{"compound": "NaTl2YF6", "space_group": "C2/m", "method": "r2SCAN", "mean atoms-in-molecules (AIM) charge on Na [e]": 0.91, "mean atoms-in-molecules (AIM) charge on Tl [e]": 0.87, "mean atoms-in-molecules (AIM) charge on Y [e]": 2.36, "mean atoms-in-molecules (AIM) charge on F [e]": -0.83}
{"compound": "fluorite-type DyH₂", "method": "r2SCAN", "mean atoms-in-molecules (AIM) charge on Dy [e]": 1.64, "mean atoms-in-molecules (AIM) charge on H [e]": -0.82}
{"compound": "Mg₄RhPtGe₂ (magnesium rhodium platinum germanide)", "space_group": "P6̄m2", "method": "r2SCAN", "mean atoms-in-molecules (AIM) charge on Mg [e]": 1.55, "mean atoms-in-molecules (AIM) charge on Rh [e]": -2.62, "mean atoms-in-molecules (AIM) charge on Pt [e]": -2.67, "mean atoms-in-molecules (AIM) charge on Ge [e]": -0.46}
{"compound": "A-site-ordered perovskite CaCu₃O₁₂Ru₄", "method": "r2SCAN", "mean atoms-in-molecules (AIM) charge on Ca [e]": 1.62, "mean atoms-in-molecules (AIM) charge on Cu [e]": 1.21, "mean atoms-in-molecules (AIM) charge on Ru [e]": 1.82, "mean atoms-in-molecules (AIM) charge on O [e]": -1.04}
{"compound": "Tl₂SrCaF₆ (thallium strontium calcium fluoride)", "space_group": "P2₁/c", "method": "r2SCAN", "mean atoms-in-molecules (AIM) charge on Tl [e]": 0.86, "mean atoms-in-molecules (AIM) charge on Sr [e]": 1.70, "mean atoms-in-molecules (AIM) charge on Ca [e]": 1.67, "mean atoms-in-molecules (AIM) charge on F [e]": -0.85}
{"compound": "RbPbBr₃ (rubidium lead bromide)", "space_group": "Cmcm", "method": "r²SCAN+rVV10", "mean atoms-in-molecules (AIM) charge on Rb [e]": 0.85, "mean atoms-in-molecules (AIM) charge on Pb [e]": 1.20, "mean atoms-in-molecules (AIM) charge on Br [e]": -0.68}
{"compound": "cubic Laves phase Mo₂Zr", "method": "r2SCAN", "mean atoms-in-molecules (AIM) charge on Zr [e]": 1.43, "mean atoms-in-molecules (AIM) charge on Mo [e]": -0.71}
{"compound": "Gd2TiO5", "space_group": "Pnma", "method": "r2SCAN", "mean atoms-in-molecules (AIM) charge on Gd [e]": 2.17, "mean atoms-in-molecules (AIM) charge on Ti [e]": 2.32, "mean atoms-in-molecules (AIM) charge on O [e]": -1.33}
{"compound": "isokite (CaFMgO₄P)", "method": "r2SCAN", "mean atoms-in-molecules (AIM) charge on Ca [e]": 1.67, "mean atoms-in-molecules (AIM) charge on Mg [e]": 1.78, "mean atoms-in-molecules (AIM) charge on P [e]": 3.87, "mean atoms-in-molecules (AIM) charge on O [e]": -1.61, "mean atoms-in-molecules (AIM) charge on F [e]": -0.89}
{"compound": "As₃H₆O₁₁Tl", "space_group": "C2/m", "method": "r2SCAN", "mean atoms-in-molecules (AIM) charge on Tl [e]": 0.88, "mean atoms-in-molecules (AIM) charge on H [e]": 0.66, "mean atoms-in-molecules (AIM) charge on As [e]": 2.86, "mean atoms-in-molecules (AIM) charge on O [e]": -1.22}
{"compound": "F₄FeGe", "space_group": "C2/c", "method": "r²SCAN+U+rVV10", "mean atoms-in-molecules (AIM) charge on Fe [e]": 1.60, "mean atoms-in-molecules (AIM) charge on Ge [e]": 1.53, "mean atoms-in-molecules (AIM) charge on F [e]": -0.78}
{"compound": "LaPt₂GaGe (lanthanum platinum gallium germanide)", "space_group": "P4/nmm", "method": "r2SCAN", "mean atoms-in-molecules (AIM) charge on La [e]": 1.67, "mean atoms-in-molecules (AIM) charge on Pt [e]": -1.19, "mean atoms-in-molecules (AIM) charge on Ga [e]": 0.41, "mean atoms-in-molecules (AIM) charge on Ge [e]": 0.30}
{"compound": "BaYCuTe2Se", "space_group": "Cmcm", "method": "r²SCAN+rVV10", "mean atoms-in-molecules (AIM) charge on Ba [e]": 1.41, "mean atoms-in-molecules (AIM) charge on Y [e]": 1.88, "mean atoms-in-molecules (AIM) charge on Cu [e]": 0.23, "mean atoms-in-molecules (AIM) charge on Te [e]": -1.16, "mean atoms-in-molecules (AIM) charge on Se [e]": -1.22}
{"compound": "As₂Ba₈P₃", "space_group": "Cmmm", "method": "r²SCAN+rVV10", "mean atoms-in-molecules (AIM) charge on Ba [e]": 1.22, "mean atoms-in-molecules (AIM) charge on As [e]": -2.03, "mean atoms-in-molecules (AIM) charge on P [e]": -1.90}
{"compound": "Y₄Al₂O (yttrium aluminum oxide)", "space_group": "I4/mmm", "method": "r2SCAN", "mean atoms-in-molecules (AIM) charge on Y [e]": 1.49, "mean atoms-in-molecules (AIM) charge on Al [e]": -2.21, "mean atoms-in-molecules (AIM) charge on O [e]": -1.54}
{"compound": "Y6CuS4", "space_group": "Cmcm", "method": "r2SCAN", "mean atoms-in-molecules (AIM) charge on Y [e]": 1.54, "mean atoms-in-molecules (AIM) charge on Cu [e]": -2.39, "mean atoms-in-molecules (AIM) charge on S [e]": -1.72}
{"compound": "KScF₄ (potassium scandium fluoride)", "space_group": "C2/m", "method": "r2SCAN", "mean atoms-in-molecules (AIM) charge on K [e]": 0.91, "mean atoms-in-molecules (AIM) charge on Sc [e]": 2.25, "mean atoms-in-molecules (AIM) charge on F [e]": -0.79}
{"compound": "Sc₂Rh₄InGa intermetallic", "space_group": "P4/mmm", "method": "r2SCAN", "mean atoms-in-molecules (AIM) charge on Sc [e]": 1.58, "mean atoms-in-molecules (AIM) charge on Rh [e]": -0.98, "mean atoms-in-molecules (AIM) charge on In [e]": 0.40, "mean atoms-in-molecules (AIM) charge on Ga [e]": 0.34}
{"compound": "C₁₄H₁₈Co₂N₂O₁₄", "space_group": "P1̄", "method": "r²SCAN+U+rVV10", "mean atoms-in-molecules (AIM) charge on N [e]": -1.32, "mean atoms-in-molecules (AIM) charge on H [e]": 0.46, "mean atoms-in-molecules (AIM) charge on Co [e]": 1.44, "mean atoms-in-molecules (AIM) charge on C [e]": 0.65, "mean atoms-in-molecules (AIM) charge on O [e]": -1.26}
{"compound": "Y₄Mg₃Ru intermetallic", "space_group": "P4/mmm", "method": "r2SCAN", "mean atoms-in-molecules (AIM) charge on Y [e]": 1.14, "mean atoms-in-molecules (AIM) charge on Mg [e]": -0.72, "mean atoms-in-molecules (AIM) charge on Ru [e]": -2.40}
{"compound": "double perovskite Ca₂FeO₆Os", "method": "r²SCAN+U", "mean atoms-in-molecules (AIM) charge on Ca [e]": 1.61, "mean atoms-in-molecules (AIM) charge on Fe [e]": 1.91, "mean atoms-in-molecules (AIM) charge on Os [e]": 2.34, "mean atoms-in-molecules (AIM) charge on O [e]": -1.24}
{"compound": "C₂H₅AgN₂O₅", "space_group": "P2₁", "method": "r²SCAN+rVV10", "mean atoms-in-molecules (AIM) charge on Ag [e]": 0.69, "mean atoms-in-molecules (AIM) charge on C [e]": 1.01, "mean atoms-in-molecules (AIM) charge on O [e]": -0.84, "mean atoms-in-molecules (AIM) charge on N [e]": -0.13, "mean atoms-in-molecules (AIM) charge on H [e]": 0.35}
{"compound": "Ru₅IrGa₆ intermetallic", "space_group": "Immm", "method": "r2SCAN", "mean atoms-in-molecules (AIM) charge on Ru [e]": -0.55, "mean atoms-in-molecules (AIM) charge on Ir [e]": -1.02, "mean atoms-in-molecules (AIM) charge on Ga [e]": 0.63}
{"compound": "B₂CCu₂NY₂", "space_group": "P4mm", "method": "r2SCAN", "mean atoms-in-molecules (AIM) charge on Y [e]": 1.88, "mean atoms-in-molecules (AIM) charge on Cu [e]": -0.04, "mean atoms-in-molecules (AIM) charge on B [e]": 0.43, "mean atoms-in-molecules (AIM) charge on C [e]": -2.37, "mean atoms-in-molecules (AIM) charge on N [e]": -2.16}
{"compound": "EuGe₂InO₇", "space_group": "C2", "method": "r2SCAN", "mean atoms-in-molecules (AIM) charge on Eu [e]": 2.18, "mean atoms-in-molecules (AIM) charge on In [e]": 2.05, "mean atoms-in-molecules (AIM) charge on Ge [e]": 2.49, "mean atoms-in-molecules (AIM) charge on O [e]": -1.32}
{"compound": "Ca₂MgNi₄As₃ (calcium magnesium nickel arsenide)", "space_group": "P4̄m2", "method": "r2SCAN", "mean atoms-in-molecules (AIM) charge on Ca [e]": 1.39, "mean atoms-in-molecules (AIM) charge on Mg [e]": 1.51, "mean atoms-in-molecules (AIM) charge on Ni [e]": -0.41, "mean atoms-in-molecules (AIM) charge on As [e]": -0.88}
{"compound": "CaLaIn₂ intermetallic", "space_group": "P4/mmm", "method": "r2SCAN", "mean atoms-in-molecules (AIM) charge on Ca [e]": 1.31, "mean atoms-in-molecules (AIM) charge on La [e]": 1.18, "mean atoms-in-molecules (AIM) charge on In [e]": -1.24}
{"compound": "Cs2ZnI2Br2", "space_group": "Ama2", "method": "r²SCAN+rVV10", "mean atoms-in-molecules (AIM) charge on Cs [e]": 0.84, "mean atoms-in-molecules (AIM) charge on Zn [e]": 0.91, "mean atoms-in-molecules (AIM) charge on I [e]": -0.61, "mean atoms-in-molecules (AIM) charge on Br [e]": -0.68}
{"compound": "Ba₃CuAg intermetallic", "space_group": "C2/m", "method": "r²SCAN+rVV10", "mean atoms-in-molecules (AIM) charge on Ba [e]": 0.78, "mean atoms-in-molecules (AIM) charge on Cu [e]": -0.98, "mean atoms-in-molecules (AIM) charge on Ag [e]": -1.33}
{"compound": "Eu6In2NH", "space_group": "Fm-3m", "method": "r²SCAN+rVV10", "mean atoms-in-molecules (AIM) charge on Eu [e]": 1.09, "mean atoms-in-molecules (AIM) charge on In [e]": -1.96, "mean atoms-in-molecules (AIM) charge on N [e]": -1.85, "mean atoms-in-molecules (AIM) charge on H [e]": -0.77}
{"compound": "BaLaNi4Si2", "space_group": "P-6m2", "method": "r2SCAN", "mean atoms-in-molecules (AIM) charge on Ba [e]": 1.15, "mean atoms-in-molecules (AIM) charge on La [e]": 1.46, "mean atoms-in-molecules (AIM) charge on Ni [e]": -0.55, "mean atoms-in-molecules (AIM) charge on Si [e]": -0.20}
{"compound": "TaNb₂Mo intermetallic", "space_group": "P4/mmm", "method": "r2SCAN", "mean atoms-in-molecules (AIM) charge on Ta [e]": -0.09, "mean atoms-in-molecules (AIM) charge on Nb [e]": 0.33, "mean atoms-in-molecules (AIM) charge on Mo [e]": -0.58}